Task: estimate the HSE result for TaNb2Cr4Mo (Pmmm).
Answer: formation energy 0.68 eV per atom

Q: What does GGA-PBEsol give for LiTaSe3 (R3c)?
A: The bulk modulus is 52 GPa.

Q: What does r²SCAN give for monoclinic Cs2PbZn2S4 (C2/m) (+0.8% biaxial strain in the (001) plane)?
A: The hole mass (harmonic mean over directions) is 1.202 m_e, the median energy of the optical transitions is 5.638 eV, the energy relative to the unstrained cell is 0.589 meV/atom and the mean in-plane stress, positive in tension is 0.500 GPa.

Q: What does PET-OMat-S (machine-learned potential) give for monoclinic ZrTi6C2N5 (Cm)?
A: The bulk modulus is 251 GPa.

Task: estimate the OFR2 result for orthorhombic MgMnRu4Ga2 (Immm).
Answer: calculated band gap 0.00 eV

Q: What does TPSS give for trigonal PtTl2F6 (P-3m1) (+3% uniaxial strain along [1-100])?
A: The calculated smallest direct gap is 2.455 eV.

Q: What does TM give for cubic Ti3GeO (Pm-3m)?
A: The magnetic moment is 0.45 μB per atom.

Task: estimate the DFT-LDA result for MgZnSe2 (R3m).
Answer: formation energy -0.94 eV per atom

Task: estimate the SevenNet-0 (machine-learned potential) result for rhombohedral LuNi4Ga2Al (R-3m).
Answer: elastic constant C44 23.54 GPa, Poisson's ratio (Hill average) 0.397, longitudinal speed of sound in a polycrystal 4.135 km/s, transverse speed of sound in a polycrystal 1.707 km/s and elastic Debye temperature 237.9 K

Q: What does r²SCAN give for monoclinic Nb8Ni3Pd (C2/m)?
A: The density of states within about 0.4 eV of the Fermi level is 0.808 states/eV per atom, the shear modulus (Hill average) is 65.04 GPa, the Young's modulus (Hill average) is 175.2 GPa, the Poisson's ratio (Hill average) is 0.347, the longitudinal speed of sound in a polycrystal is 5.554 km/s and the transverse speed of sound in a polycrystal is 2.687 km/s.

Task: estimate the DFT-LDA result for tetragonal Nb2Ga (I4/mmm) (on the lattice of Nb2Sn).
Answer: density of states within about 0.2 eV of the Fermi level 1.051 states/eV per atom and mean Fermi velocity 2.592 10⁵ m/s

Q: What does HSEsol give for orthorhombic Ca2Zn4AlSi3 (C222) (remark: doubtful)?
A: The density of states within about 0.2 eV of the Fermi level is 0.173 states/eV per atom.

Task: estimate the HSE result for monoclinic Fe3Mn2Pt4Ni3 (P2/m) (remark: not the ground state).
Answer: magnetic moment 1.85 μB per atom

Q: What does v2-sregTM give for MgTa4InC2 (P-6m2)?
A: The density of states within about 0.2 eV of the Fermi level is 0.413 states/eV per atom.

Q: What does GGA-PBEsol give for tetragonal Ga7N5P2 (I-4m2)?
A: The density of states within about 0.4 eV of the Fermi level is 0.075 states/eV per atom.

Q: What does mBEEF give for rhombohedral SrScS2 (R-3m)?
A: The density of states within about 0.2 eV of the Fermi level is 0.466 states/eV per atom and the mean Fermi velocity is 4.716 10⁵ m/s.